Computed values

| compound | symmetry | system | theory | remark | lowest plasmon energy (best-conducting or mean polarization) [eV] |
|---|---|---|---|---|---|
| HgPb2Sb2 | R-3m | - | r²SCAN+rVV10, for the best-conducting or the mean polarisation | - | 12.80 |
| Sc5SbTe4 | I4/m | - | r²SCAN, for the best-conducting or the mean polarisation | above a zero of ε1 at 1.59 eV that is too damped to count | 16.61 |
| Ti2Nb5Mo4 | C2/m | - | r²SCAN, for the best-conducting or the mean polarisation | above a zero of ε1 at 3.24 eV that is too damped to count | 10.96 |
| Tb2InGe2 | P4/mbm | - | r²SCAN, for the best-conducting or the mean polarisation | above a zero of ε1 at 0.98 eV that is too damped to count | 14.66 |
| MgZr4N5 | R-3m | - | r²SCAN, for the best-conducting or the mean polarisation | - | 2.45 |
| MgZr4C3 | R-3m | - | r²SCAN, for the best-conducting or the mean polarisation | above a zero of ε1 at 0.55 eV that is too damped to count | 16.10 |
| Sr2ZnIn3 | Cm | - | r²SCAN, for the best-conducting or the mean polarisation | above a zero of ε1 at 0.71 eV that is too damped to count | 10.90 |
| RbAu4Zn4 | I4/m | - | r²SCAN, for the best-conducting or the mean polarisation | - | 7.36 |
| LaPtGeSi | Cmcm | - | r²SCAN, for the best-conducting or the mean polarisation | above a zero of ε1 at 1.50 eV that is too damped to count | 15.53 |
| Y2In2Te | R-3m | - | r²SCAN, for the best-conducting or the mean polarisation | above a zero of ε1 at 2.79 eV that is too damped to count | 13.31 |
| Sr3Hg2 | P4/mbm | wavelength: 555, thickness: 10 | PBEsol, for the best-conducting or the mean polarisation | - | 3.86 |
| TmCr4Al8 | I4/mmm | - | r²SCAN, for the best-conducting or the mean polarisation | above a zero of ε1 at 0.26 eV that is too damped to count | 16.60 |
| PbTaS2 | P6_3/mmc | - | r²SCAN, for the best-conducting or the mean polarisation | above a zero of ε1 at 1.85 eV that is too damped to count | 18.86 |
| Sc5SbSe4 | Immm | - | r²SCAN+rVV10, for the best-conducting or the mean polarisation | above a zero of ε1 at 1.86 eV that is too damped to count | 17.85 |
| TaGa2 | Cmcm | - | r²SCAN, for the best-conducting or the mean polarisation | above a zero of ε1 at 1.77 eV that is too damped to count | 16.98 |
| Ta5W3 | P4/mmm | wavelength: 1800, thickness: 10 | r²SCAN+rVV10, for the best-conducting or the mean polarisation | above a zero of ε1 at 1.70 eV that is too damped to count | 23.66 |
| Pd5Te7 | C2/m | - | r²SCAN, for the best-conducting or the mean polarisation | above a zero of ε1 at 3.83 eV that is too damped to count | 17.03 |
| TiReSi | P-62m | - | r²SCAN, for the best-conducting or the mean polarisation | above a zero of ε1 at 0.55 eV that is too damped to count | 22.63 |
| Ni7B3 | P6_3mc | wavelength: 633, thickness: 10 | r²SCAN, for the best-conducting or the mean polarisation | above a zero of ε1 at 2.80 eV that is too damped to count | 15.57 |
| La5Sn2Bi2 | Cmce | - | r²SCAN, for the best-conducting or the mean polarisation | above a zero of ε1 at 0.88 eV that is too damped to count | 12.61 |
| TlSn2Se3 | P-3m1 | - | r²SCAN+rVV10, for the best-conducting or the mean polarisation | above a zero of ε1 at 1.01 eV that is too damped to count | 14.94 |
| PtSbTe | P2_13 | - | r²SCAN, for the best-conducting or the mean polarisation | above a zero of ε1 at 1.33 eV that is too damped to count | 17.94 |
| NbTeSe | R3m | - | r²SCAN, for the best-conducting or the mean polarisation | above a zero of ε1 at 0.68 eV that is too damped to count | 7.56 |
| HfTi3N | Pmn2_1 | - | r²SCAN+rVV10, for the best-conducting or the mean polarisation | above a zero of ε1 at 0.28 eV that is too damped to count | 16.51 |